With GGA-PBEsol, we obtain for the (11-21) facet of Bi4 Pd1 Pt3 [P-3m1] a surface formation energy of 0.83 J/m2. Calculations on the (0001) surface of ScHf2Nb2Hg2B8 [P-3m1] with r²SCAN yield a surface formation energy of 0.57 J/m2. With r²SCAN, we obtain for the (023) facet of Mo7 N12 Ta1 [Cm] a surface formation energy of 2.03 J/m2. With r²SCAN, we obtain for the (211) facet of B2 Be1 Ge2 O8 [I41/acd] a surface formation energy of 1.23 J/m2. With r²SCAN, we obtain for the (001) surface of La8PtTa6MoO32 [P1] (remark: may be polar) a surface formation energy of 1.10 J/m2. With r²SCAN, we obtain for the (10-11) facet of Ga16 Pb1 Y7 [P6/mmm] (another termination) a surface formation energy of 1.08 J/m2. Calculations on the (11-22) facet of ordered WTe0.5Se1.5 [P-6m2] with r2SCAN+rVV10 (remark: perhaps lowered by a distortion) yield a surface formation energy of 1.26 J/m2. Calculations on the (01-12) surface of Tc3Co [R-3m] with r²SCAN yield a surface formation energy of 2.89 J/m2. Calculations on the (10-11) facet of Ni3 Sb4 Th3 [R3m] (alternative slab cut, spin polarization off) with r²SCAN (remark: may be polar) yield a surface formation energy of 0.69 J/m2. With GGA-PBEsol, we obtain for the (110) facet of Ga1 Ni4 Si7 [P-43m] (non-spin-polarized) a surface formation energy of 1.44 J/m2. Calculations on the (10-14) facet of Ag1 La1 O6 Ti2 [R32] with r²SCAN yield a surface formation energy of 0.98 J/m2. With r²SCAN, we obtain for the (041) facet of Au3 Cu1 Ti4 [Pmma] a surface formation energy of 1.64 J/m2.